- NbCo$_{2}$Al$_{5}$ (I4/mmm, No. 139): r2SCAN volumetric mass density 5.30 g/cm3, E$_{compound}$ − E$_{competing}$ phases 18 meV/atom, cohesive energy 4.72 eV/atom, DOS(E$_{F}$) 0.11 per eV per atom
- TiNb$_{3}$S$_{6}$ (P6$_{3}$22, No. 182): r2SCAN highest magnetic moment on any atom 0.77 Bohr magnetons, μ$_{0M}$ 0.00 T, magnitude of the spin polarisation of the Fermi-level density of states 0.0 %, energetic preference for ferromagnetism over the lowest-lying alternative ordering -80.9 meV per magnetic atom
- FeGa2Se4 (I-42m): r2SCAN volumetric mass density 4.99 g/cm3, E$_{compound}$ − E$_{competing}$ phases 5 meV/atom, cohesive energy 3.54 eV/atom
- IrSeI (F$\bar{4}$3m, No. 216): r²SCAN+rVV10 average volume per atom 26.7 Å^3/atom
- NbCuAl (Amm2, No. 38): r2SCAN average volume per atom 14.5 Å^3/atom
- YNi5Si3 (Cmcm): r2SCAN calculated band gap 0.00 eV
- Ba$_{4}$Al$_{3}$Si$_{5}$ (P$\bar{6}$m2, No. 187): r2SCAN E$_{form}$ -0.46 eV/atom
- KAu$_{4}$In$_{4}$ (I422, No. 97): r2SCAN calculated band gap 0.00 eV
- Ta$_{3}$Te$_{2}$Cl$_{5}$ (P$\bar{1}$, No. 2): r²SCAN+rVV10 volumetric mass density 6.78 g/cm3, E$_{compound}$ − E$_{competing}$ phases 89 meV/atom, cohesive energy 4.81 eV/atom
- Ac2MgZn3Ge4 (P-4m2): r²SCAN+rVV10 B$_{0}$ 73 GPa
- TiNF (Pmmn): r²SCAN+rVV10 B$_{0}$ 84 GPa
- Ca$_{3}$InN$_{3}$ (P6$_{3}$/m, No. 176): r2SCAN average volume per atom 17.2 Å^3/atom
- Rb$_{2}$CuHgBr$_{6}$ (P2$_{1}$/c, No. 14): r²SCAN+rVV10 magnetic moment 0.00 Bohr magnetons per atom
- IrTe$_{6}$Br$_{3}$ (R$\bar{3}$c, No. 167), gap: HSE06, wavelength: 589, thickness: 500: PBE with spin-orbit coupling, by independent particles and with the shift to HSE06's gap ion-clamped dielectric constant (independent-particle approximation, SOC included) 11.82
- KCu$_{4}$MgV$_{3}$O$_{13}$ (P2$_{1}$/m, No. 11): r2SCAN average voltage vs. Li down to 1.5 V 2.96 V, specific capacity Q for Li at potentials ≥ 1.5 V 316 mAh/g, ΔV/V$_{0}$ after Li uptake to a lower cutoff of 1.5 V 27 %, theoretical Cu redox share of the capacity, assuming full reduction 100 %
- Na$_{2}$SnBr$_{6}$ (P$\bar{3}$1m, No. 162): vdW-DF3-opt2 magnetic moment 0.00 Bohr magnetons per atom